DFT results

According to LDA, CoS2Cl2 [C2/m] (remark: doubtful: the gap is so narrow that the bands may be inverted) has an electron effective mass of 0.72 m_e.
At the r²SCAN level, tetragonal SnHg2GeP4 [I-4] (remark: doubtful: the gap is so narrow that the bands may be inverted) shows an electron effective mass of 0.02 m_e.
According to GGA-PBEsol, triclinic Ga2MgS2Se2 [P1] has an electron effective mass of 0.21 m_e.
According to LDA, monoclinic Al4InAs2Sb3 [Cm] has an electron effective mass of 0.07 m_e.
According to MVS, Sr2HfTiO6 [I4/m] (remark: doubtful) has an electron effective mass of 0.84 m_e.
At the HLE16 level, K3CrH6 [Fm-3m] shows an electron effective mass of 0.84 m_e.
According to rSCAN, tetragonal Ga2CdGeN4 [I-42m] has an electron effective mass of 0.15 m_e.
At the vdW-DF2 level, orthorhombic CdSiAsP [I212121] shows an electron effective mass of 0.04 m_e.
According to r²SCAN, tetragonal Na2RbSbO4 [I-42m] has an electron effective mass of 0.46 m_e.
According to r2SCAN+rVV10, an atomically thin sheet of monoclinic PtSnSe4 [C2/m] (3L) has an electron effective mass of 0.42 m_e.
At the GGA-PBEsol level, monoclinic GaAl2Li3O6 [Cm] shows an electron effective mass of 0.38 m_e.
According to r²SCAN, triclinic K2SeSO8 [P1] has an electron effective mass of 2.93 m_e.
At the optB86b-vdW level, an atomically thin sheet of triclinic Bi3Sb3S2Te7 [P1] (1L) shows an electron effective mass of 0.15 m_e.
At the GGA-PBEsol level, tetragonal TaZrScO6 [P42nm] shows an electron effective mass of 1.37 m_e.
According to r2SCAN+rVV10+SOC, HfSn3S5Se3 [Pm] has an electron effective mass of 0.48 m_e.
At the r2SCAN+rVV10 level, an atomically thin sheet of trigonal Pb2GeBr6 [P-31m] (1L) shows an electron effective mass of 0.32 m_e.
At the r2SCAN+D4 level, an atomically thin sheet of orthorhombic silicon monoselenide (SiSe) [Cmc21] (3L) shows an electron effective mass of 0.31 m_e.
At the N12 level, TlGeSbBr6 [P312] shows an electron effective mass of 0.46 m_e.
At the TASK level, tetragonal Ga2In2BAs5 [I-4m2] shows an electron effective mass of 0.07 m_e.
At the GGA-PBEsol level, tetragonal Zn3BeS4 [I-42m] shows an electron effective mass of 0.22 m_e.
At the r²SCAN level, Sb4O2S2TeSe [Cm] shows an electron effective mass of 0.27 m_e.
According to v2-sregTM, tetragonal SnZrSiGeO8 [I-4m2] has an electron effective mass of 0.42 m_e.
At the HSE level, monoclinic CdMgSSe [Cm] shows an electron effective mass of 0.20 m_e.
According to LAK, rhombohedral LiNaRbAsCl6 [R3] has an electron effective mass of 1.35 m_e.
According to r2SCAN-L, monoclinic PtSn2S4Se2 [Cm] has an electron effective mass of 0.81 m_e.
According to GGA-PBEsol, Sr3TaN3 [Cmcm] has an electron effective mass of 0.73 m_e.
According to r²SCAN, tetragonal Ag2KPSe4 [I-42m] has an electron effective mass of 0.19 m_e.
According to vdW-DF-cx, monoclinic Li3PSSe3 [Cm] (remark: doubtful) has an electron effective mass of 1.07 m_e.
At the GGA-PBEsol level, Mg3ZnSi4N8 [C2] (remark: doubtful: it relaxed to a cell whose proportions differ from the given one's by over 8%) shows an electron effective mass of 0.40 m_e.
At the r2SCAN+rVV10 level, GeSb2Se4 [R3m] (remark: doubtful: the gap is so narrow that the bands may be inverted) shows an electron effective mass of 0.64 m_e.
According to r²SCAN, monoclinic BiInTlLaSe4 [P2/m] has an electron effective mass of 0.21 m_e.
At the GGA-PBEsol level, monoclinic CdCs2GeS2O2 [C2] shows an electron effective mass of 0.36 m_e.